Within DFT-PBEsol, I₄InLiNa₂ (I4/mmm, no. 139) is found to have a second-order elastic constant C13 of 7.94 GPa, a second-order elastic constant C33 of 42.90 GPa, a second-order elastic constant C44 of 5.89 GPa, a Poisson's ratio from the Hill-averaged bulk and shear moduli of 0.292, a speed of sound (longitudinal, polycrystalline) of 2.649 km/s and a transverse acoustic velocity vT in polycrystalline form of 1.435 km/s.
PtRu₂W (P4/mmm, no. 123) was studied in DFT-PBEsol, where its second-order elastic constant C13 equals 250.7 GPa, its second-order elastic constant C33 equals 523.3 GPa, its second-order elastic constant C44 equals 262.2 GPa, its ħω_p (directional average) equals 5.602 eV, its in-plane Drude plasma frequency equals 5.764 eV and its c-axis Drude plasma frequency equals 5.262 eV.
TaMo2Ga (P4/mmm) was studied in DFT-PBEsol, where its second-order elastic constant C13 equals 159.4 GPa, its second-order elastic constant C33 equals 401.0 GPa, its second-order elastic constant C44 equals 90.59 GPa, its ħω_p (directional average) equals 4.518 eV, its in-plane Drude plasma frequency equals 3.411 eV and its c-axis Drude plasma frequency equals 6.162 eV.
Within DFT-HSE06, S₇Sn₄Te (R3m, no. 160) is found to have a second-order elastic constant C13 of 21.53 GPa, a second-order elastic constant C33 of 93.75 GPa, a second-order elastic constant C44 of 25.47 GPa, a Poisson's ratio from the Hill-averaged bulk and shear moduli of 0.240, a speed of sound (longitudinal, polycrystalline) of 4.115 km/s and a transverse acoustic velocity vT in polycrystalline form of 2.407 km/s.
Be₃Cd₂Te₇Zn₂ (R3m, no. 160) was studied in DFT-PBEsol, where its second-order elastic constant C13 equals 30.38 GPa, its second-order elastic constant C33 equals 104.3 GPa, its second-order elastic constant C44 equals 21.22 GPa, its Poisson's ratio from the Hill-averaged bulk and shear moduli equals 0.292, its speed of sound (longitudinal, polycrystalline) equals 3.819 km/s and its transverse acoustic velocity vT in polycrystalline form equals 2.068 km/s.
HfInMg₂ (P4/mmm, no. 123) was studied in SOGGA11, where its second-order elastic constant C13 equals 31.90 GPa, its second-order elastic constant C33 equals 99.81 GPa, its second-order elastic constant C44 equals 44.85 GPa, its Poisson's ratio from the Hill-averaged bulk and shear moduli equals 0.230, its speed of sound (longitudinal, polycrystalline) equals 4.201 km/s and its transverse acoustic velocity vT in polycrystalline form equals 2.489 km/s.
Within DFT-PBEsol, B₂NP (I-42d, no. 122) is found to have a second-order elastic constant C13 of 125.8 GPa, a second-order elastic constant C33 of 462.3 GPa, a second-order elastic constant C44 of 257.9 GPa, a Poisson's ratio from the Hill-averaged bulk and shear moduli of 0.146, a HV (empirical estimate) of 33.95 GPa and a speed of sound (longitudinal, polycrystalline) of 12.91 km/s.
KLi₂P (R-3m, no. 166) was studied in DFT-PBEsol, where its second-order elastic constant C13 equals 0.60 GPa, its second-order elastic constant C33 equals 35.88 GPa, its second-order elastic constant C44 equals 6.89 GPa, its Poisson's ratio from the Hill-averaged bulk and shear moduli equals 0.205, its speed of sound (longitudinal, polycrystalline) equals 5.377 km/s and its transverse acoustic velocity vT in polycrystalline form equals 3.275 km/s.
YZnAsO (R-3m) was studied in DFT-PBEsol, where its second-order elastic constant C13 equals 54.70 GPa, its second-order elastic constant C33 equals 182.1 GPa, its second-order elastic constant C44 equals 47.29 GPa, its Poisson's ratio from the Hill-averaged bulk and shear moduli equals 0.272, its speed of sound (longitudinal, polycrystalline) equals 5.333 km/s and its transverse acoustic velocity vT in polycrystalline form equals 2.983 km/s.
Within optPBE-vdW, AuSiSr (P-6m2, no. 187) is found to have a second-order elastic constant C13 of 40.09 GPa, a second-order elastic constant C33 of 67.70 GPa, a second-order elastic constant C44 of 27.55 GPa, a Poisson's ratio from the Hill-averaged bulk and shear moduli of 0.298, a speed of sound (longitudinal, polycrystalline) of 3.769 km/s and a transverse acoustic velocity vT in polycrystalline form of 2.022 km/s.
HgMg₂Te₄Zn (R3m, no. 160) was studied in DFT-PBEsol, where its second-order elastic constant C13 equals 27.22 GPa, its second-order elastic constant C33 equals 67.48 GPa, its second-order elastic constant C44 equals 11.54 GPa, its Poisson's ratio from the Hill-averaged bulk and shear moduli equals 0.345, its speed of sound (longitudinal, polycrystalline) equals 3.323 km/s and its transverse acoustic velocity vT in polycrystalline form equals 1.616 km/s.
Al₃InP₃Sb (P3m1, no. 156) was studied in DFT-HSE06, where its second-order elastic constant C13 equals 37.50 GPa, its second-order elastic constant C33 equals 154.8 GPa, its second-order elastic constant C44 equals 32.70 GPa, its Poisson's ratio from the Hill-averaged bulk and shear moduli equals 0.270, its HV (empirical estimate) equals 6.030 GPa and its speed of sound (longitudinal, polycrystalline) equals 5.955 km/s.
AsCdNTh (R-3m, no. 166) was studied in DFT-PBEsol, where its second-order elastic constant C13 equals 59.24 GPa, its second-order elastic constant C33 equals 154.4 GPa, its second-order elastic constant C44 equals 53.02 GPa, its Poisson's ratio from the Hill-averaged bulk and shear moduli equals 0.281, its speed of sound (longitudinal, polycrystalline) equals 4.304 km/s and its transverse acoustic velocity vT in polycrystalline form equals 2.375 km/s.
MgIn2GeN4 (I-42m) was studied in DFT-PBEsol, where its second-order elastic constant C13 equals 122.9 GPa, its second-order elastic constant C33 equals 175.7 GPa, its second-order elastic constant C44 equals 101.3 GPa, its Poisson's ratio from the Hill-averaged bulk and shear moduli equals 0.302, its speed of sound (longitudinal, polycrystalline) equals 6.284 km/s and its transverse acoustic velocity vT in polycrystalline form equals 3.346 km/s.
Within DFT-PBEsol, MgSe₆Zn₅ (P3m1, no. 156) is found to have a second-order elastic constant C13 of 37.28 GPa, a second-order elastic constant C33 of 112.5 GPa, a second-order elastic constant C44 of 20.15 GPa, a Poisson's ratio from the Hill-averaged bulk and shear moduli of 0.321, a speed of sound (longitudinal, polycrystalline) of 4.363 km/s and a transverse acoustic velocity vT in polycrystalline form of 2.241 km/s.
Pt₂RuZn (I-4m2, no. 119) was studied in DFT-PBEsol, where its second-order elastic constant C13 equals 210.2 GPa, its second-order elastic constant C33 equals 344.2 GPa, its second-order elastic constant C44 equals 132.8 GPa, its ħω_p (directional average) equals 3.064 eV, its in-plane Drude plasma frequency equals 3.224 eV and its c-axis Drude plasma frequency equals 2.717 eV.